compound; system; method; remark; ¹⁴N isotropic hyperfine coupling constant [MHz]; dipolar hyperfine coupling T of ¹⁴N (A∥ = A_iso + 2T) [MHz]; ¹⁴N nuclear quadrupole coupling constant [MHz]; net unpaired spin inside the atomic Voronoi polyhedron [electrons]
2H-AlN; titanium–zirconium complex (Ti_Al–Zr_Al), charge -1, spin 1/2, about Cs symmetry, nucleus: N with 2 Al at 1.80 Å, 1 Ti at 2.05 Å and 1 Zr at 2.09 Å, 2.09 Å from the atom with the most spin; PBEsol on HSE06 geometries; the ground state is unsure; -1.89; 1.09; -0.92; 0.036